Computed values

According to r²SCAN, TlBiS2 in R-3m has an effective mass of electrons of 0.19 m₀.
At the r²SCAN level, RbBiS2 in R-3m shows an effective mass of electrons of 0.26 m₀.
At the PBE level, B3N2P in I-4m2 shows an effective mass of electrons of 0.42 m₀.
According to LDA, InAlN2 in R-3m (+1.12% shear strain between [1-100] and [0001]) has an effective mass of electrons of 0.33 m₀.
When SiO2 (amorphous) is measured, the electron mass is 0.5 m_e (film, tunnelling effective mass, thermally grown thin oxide, Fowler-Nordheim tunnelling). At the r²SCAN level, β-cristobalite SiO2 in I-42d (at 2 GPa) shows an effective mass of electrons of 0.53 m₀.
At the LDA level, MgCdGe2O6 in R3 shows an effective mass of electrons of 0.28 m₀.
At the PBE level, In2AlPAs2 in I-4m2 shows an effective mass of electrons of 0.03 m₀.
According to mBJ, SnZnO2 in I-42d has an effective mass of electrons of 0.51 m₀.
At the PBEsol level, Zn2STe in P-4m2 (under biaxial strain of +2.4% in the (001) plane) shows an effective mass of electrons of 0.12 m₀.
At the PBEsol level, MgZnTe2 in R3m shows an effective mass of electrons of 0.11 m₀.
At the PBEsol level, NaScSe2 in R-3m shows an effective mass of electrons of 0.62 m₀.
According to SCAN, GaAl2PAs2 in P3m1 has an effective mass of electrons of 0.33 m₀.
According to MS2, ScInN2 in R3m has an effective mass of electrons of 0.19 m₀.
Experimentally, CdTe (F-43m) at ambient pressure has an electron mass of 0.11 m_e (298 K). At the r²SCAN level, zinc-blende CdTe in F-43m (at 1.5 GPa) shows an effective mass of electrons of 0.09 m₀.
According to vdW-DF-cx, cubic SrF2 in Fm-3m (under biaxial strain of +1.5% in the (110) plane) has an effective mass of electrons of 0.50 m₀.
At the r²SCAN level, LiAsH6 in R-3 shows an effective mass of electrons of 0.40 m₀.